A-type lanthana, biaxial ε∥ = -3%, (11-20) plane; PBE; strain-induced change in total energy 14.38 meV atom⁻¹; ⟨σ∥⟩ (tension positive) -4.642 GPa
monoclinic Sc2GaAl3N6 (scandium gallium aluminum nitride) (#8), biaxial ε∥ = +2%, (100) plane; PET-OMAD-S+D3(BJ) (machine-learned potential); strain-induced change in total energy 12.05 meV atom⁻¹; ⟨σ∥⟩ (tension positive) 10.10 GPa
HfSSe, two-dimensional crystal, in-plane εxx = εyy = -1%; PBEsol; strain-induced change in total energy 2.454 meV atom⁻¹; mean in-plane stress (σxx + σyy)/2 (negative in compression) -0.978 N/m
cubic Sr7CaTi8O24 (strontium calcium titanium oxide) (#221), biaxial ε∥ = +1%, (111) plane; rigid-ion Morse (force field); strain-induced change in total energy 2.767 meV atom⁻¹; ⟨σ∥⟩ (tension positive) 3.628 GPa
tetragonal ordered Si0.5Ge0.25Sn0.25 (#115), biaxial ε∥ = +1%, (001) plane; LDA; strain-induced change in total energy 1.787 meV atom⁻¹; ⟨σ∥⟩ (tension positive) 1.218 GPa
trigonal ZrSn3Se8 (zirconium tin selenide) (#164), +1.5% (0001) biaxial strain, out-of-plane dimension fixed; rVV10; strain-induced change in total energy 4.463 meV atom⁻¹; ⟨σ∥⟩ (tension positive) 1.718 GPa
orthorhombic MoTeO6 (#31), biaxial ε∥ = +2%, (010) plane; rev-vdW-DF2; strain-induced change in total energy 6.848 meV atom⁻¹; ⟨σ∥⟩ (tension positive) 4.517 GPa
anatase hafnia, biaxial ε∥ = -2%, (001) plane; PBE; strain-induced change in total energy 10.26 meV atom⁻¹; ⟨σ∥⟩ (tension positive) -5.668 GPa
orthorhombic NbWCN (#25), under +0.75% shear between [001] and [010]; PET-OMAD-S (machine-learned potential); strain-induced change in total energy 0.360 meV atom⁻¹; shear stress τ 1.365 GPa
SnZnSSe, two-dimensional crystal, uniaxial ΔL/L0 = -1% along the in-plane direction orthogonal to a shortest lattice vector; PBEsol; strain-induced change in total energy 0.145 meV atom⁻¹; σ2D (uniaxial, tensile positive) -0.069 N/m
monoclinic Tl4Ga4SSe7 (#6), +3% (001) biaxial strain, out-of-plane dimension fixed; vdW-DF-C09; strain-induced change in total energy 12.57 meV atom⁻¹; ⟨σ∥⟩ (tension positive) 2.238 GPa
rhombohedral InGaAsSb (#160), biaxial ε∥ = +1%, (0001) plane; PET-OMat-S (machine-learned potential); strain-induced change in total energy 1.633 meV atom⁻¹; ⟨σ∥⟩ (tension positive) 0.825 GPa
Pb2Sn2I7Br, two-dimensional crystal, in-plane εxx = εyy = +4%; PBEsol; strain-induced change in total energy 10.59 meV atom⁻¹; mean in-plane stress (σxx + σyy)/2 (negative in compression) 0.664 N/m
YScN2 (C2/m), +1% biaxial strain in the (001) plane; PET-MAD-S 1.6+D3(BJ) (machine-learned potential); strain-induced change in total energy 3.080 meV atom⁻¹; ⟨σ∥⟩ (tension positive) 3.724 GPa
PbSb2O6-type calcium metaantimonate (#162), biaxial ε∥ = +0.8%, (10-10) plane; PBEsol; strain-induced change in total energy 0.851 meV atom⁻¹; ⟨σ∥⟩ (tension positive) 1.353 GPa
AuCuSn8 (C222), +1% uniaxial strain along [010], other dimensions held; PBE (remark: doubtful: the k-mesh, or the interpolation on it, may be too coarse); strain-induced change in total energy 0.547 meV atom⁻¹; stress along the uniaxial loading direction (positive for tension) 0.730 GPa
ζ-niobium(V) oxide, under uniaxial strain of +1% in the [010] direction; CHGNet 0.3.0 (machine-learned potential); strain-induced change in total energy 0.409 meV atom⁻¹; stress along the uniaxial loading direction (positive for tension) 0.968 GPa
W2Mo2Se3STe4, sheet, +0.5% biaxial strain in its plane; PBE; strain-induced change in total energy 0.550 meV atom⁻¹; mean in-plane stress (σxx + σyy)/2 (negative in compression) 0.593 N/m
trigonal Cs2AgGaCl6 (cesium silver gallium chloride) (#164), under uniaxial strain of +2.4% in the [0001] direction; PBE; strain-induced change in total energy 1.328 meV atom⁻¹; stress along the uniaxial loading direction (positive for tension) 0.695 GPa
cubic sodium thioantimonate (#217), under uniaxial strain of -1% in the [111] direction; rev-vdW-DF2 (remark: doubtful: the differences between the cells may be largely numerical noise or rounding); strain-induced change in total energy -0.036 meV atom⁻¹; stress along the uniaxial loading direction (positive for tension) -0.573 GPa
orthorhombic ordered RbCl0.6Br0.4 (#71), biaxial ε∥ = +0.5%, (001) plane; optB88-vdW; strain-induced change in total energy 0.192 meV atom⁻¹; ⟨σ∥⟩ (tension positive) 0.157 GPa
Cd4SSeTe2 (R3m), +4.5% biaxial strain in the (0001) plane, other dimensions held; PBE; strain-induced change in total energy 31.78 meV atom⁻¹; ⟨σ∥⟩ (tension positive) 3.387 GPa
Sr2HfTiO6 (P4/mmm), -0.5% uniaxial strain along [100]; r2SCAN; strain-induced change in total energy 0.314 meV atom⁻¹; stress along the uniaxial loading direction (positive for tension) -1.385 GPa
hexagonal W2Ni3Si (tungsten nickel silicide) (#194), ε = -1.5% along [0001], all other strain components zero; SevenNet-l3i5 (machine-learned potential); strain-induced change in total energy 3.705 meV atom⁻¹; stress along the uniaxial loading direction (positive for tension) -6.590 GPa
trigonal TiSnS3Se (#156), biaxial ε∥ = +0.8%, (0001) plane; PBE+D3(BJ); strain-induced change in total energy 1.258 meV atom⁻¹; ⟨σ∥⟩ (tension positive) 1.100 GPa
rhombohedral LiAgTaNbO6 (#146), ε = +2% along [1-100], all other strain components zero; PBEsol; strain-induced change in total energy 2.442 meV atom⁻¹; stress along the uniaxial loading direction (positive for tension) 3.809 GPa
SnGe2Te3 (P-3m1), -2% biaxial strain in the (0001) plane; PET-OMat-S (machine-learned potential); strain-induced change in total energy 4.318 meV atom⁻¹; ⟨σ∥⟩ (tension positive) -1.189 GPa
Tl2Cu2SnS4 (Ibam), +2.4% biaxial strain in the (100) plane, other dimensions held; PBEsol; strain-induced change in total energy 5.021 meV atom⁻¹; ⟨σ∥⟩ (tension positive) 1.607 GPa
tetragonal TiV4Si3 (titanium vanadium silicide) (#140), biaxial ε∥ = +1.5%, (001) plane; r2SCAN; strain-induced change in total energy 7.468 meV atom⁻¹; ⟨σ∥⟩ (tension positive) 6.166 GPa
tetragonal ordered Ge0.5Si0.5O2 (#113), biaxial ε∥ = +1.2%, (100) plane; PBEsol (remark: doubtful); strain-induced change in total energy 3.583 meV atom⁻¹
MgCd2ZnO4 (Pm), +1.2% biaxial strain in the (001) plane; PBEsol; strain-induced change in total energy 1.066 meV atom⁻¹; ⟨σ∥⟩ (tension positive) 1.255 GPa
monoclinic MgPb4Se3Te2 (#8), under +2.25% shear between [100] and [010]; SevenNet-l3i5 (machine-learned potential); strain-induced change in total energy -3.690 meV atom⁻¹; shear stress τ 0.275 GPa